Simulation summary

Task: estimate the LDA result for a neutral Ag vacancy in Mg3Pd2Ag3 [P-62m] (24 atoms per supercell).
Answer: density of states N(E) averaged over approximately EF ± 0.4 eV 0.324 states/eV per atom

Q: What does HSE06 give for the (111) surface of Rb2PdF6 [Fm-3m] (14.8 Å film)?
A: The calculated direct band gap is 4.768 eV.

Task: estimate the r²SCAN result for a Na substitutional on Ba (site 2 of 4) in Ba5CrN5 [C2/m] (on 1 of 20 sublattice sites).
Answer: a 10.54 Å, lattice parameter b 11.72 Å, c lattice constant 9.434 Å, average of the 7 shortest interatomic distances from the doping site 2.992 Å and change in average atomic volume -0.716 %

Q: What does AM05 give for Te substituting for As (site 1 of 5) in Ga3Al4P2As5 [R3m] (1 in 15)?
A: The calculated maximum gap around the Fermi energy is 1.109 eV and the calculated energy separation between the highest filled and lowest empty states is 0.000 eV.

Q: What does r²SCAN+rVV10 give for an Ir substitutional on Ta in rhombohedral double perovskite Ba2BiTaO6 (on 1 of 4 sublattice sites)?
A: The total magnetization of the cell is 2 Bohr magnetons and the max. atomic spin moment ms is 1.018 Bohr magnetons.

Task: estimate the PET-MAD-S 1.6 (machine-learned potential) result for a Pd substitutional on Au (10-fold site) in Au2CuSn [R3m] (on 1 of 16 sublattice sites).
Answer: substitution energy E_sub -0.49 eV

Q: What does r²SCAN give for TaW3Co6 [P1]?
A: The formation enthalpy is 0.16 eV per atom.

Task: estimate the HSE06 result for CdZn4S2Te3(010) [Cm] (d_slab = 8.3 Å).
Answer: average nearest-neighbor distance 2.419 Å, z_max − z_min of the slab's atomic positions 6.999 Å and shortest nearest-neighbor distance 2.277 Å

Task: estimate the r²SCAN result for a (101)-cut slab of Ca3W2N6 (thickness ≈ 8 Å, indices referred to the ordered cell, As substituted for the outermost N).
Answer: valence band maximum below the vacuum level 5.11 eV

Task: estimate the SevenNet-l3i5 (machine-learned potential) result for Cs2AlH4F [P4/mmm].
Answer: single-crystal elastic constant C44 11.96 GPa, maximum zone-centre phonon frequency ω_max of the modelled cell 1525 cm-1, alloy formation enthalpy from the P4/mmm parent compounds Cs2AlF5 and Cs2AlH5 38.01 meV/atom, Hill-averaged Poisson ratio 0.220, isotropic aggregate VP 3.016 km s⁻¹ and polycrystalline shear wave velocity 1.807 km s⁻¹

Q: What does PET-OMat-S (machine-learned potential) give for a neutral Co vacancy in CoAl5 [I4/mcm] (24-atom cell, Al-rich)?
A: The formation energy E_f is 1.17 eV.

Task: estimate the PBEsol result for a C substitutional on P in CaPS3 [P2_1/c] (on 1 of 8 sublattice sites).
Answer: total magnetization of the cell 1 Bohr magnetons and max. atomic spin moment ms 0.172 Bohr magnetons